Computed values

formula	space group	method	hole mass (harmonic mean over directions) [m_e]	experimental value
zinc-blende ZnS	F-43m	LAK	0.441	hole mass = 0.59 m_e (zincblende, 300 K)